Simulation summary

* amorphous Al2O3 surface at a coverage of 7.2 OH per nm², surface Al atom (bonded to 4 O, and to F of the adsorbate; 1.5 Å below the adsorbate-free surface's top heavy atom) beside reacted ClF3 (split into ClFO (with O from the slab, with no bond to the surface) and 2 × F (on Al)), coverage 0.90 per nm²: PBEsol ΔSCF on r2SCAN+rVV10 geometries (remark: its lab check passed, but had no case like this; one small patch, and a learned potential made the glass; the surface is metastable, as it has a lower form; other products may be lower) core-level Al 2p3/2 binding-energy shift (relative to the substrate's own line) 0.65 eV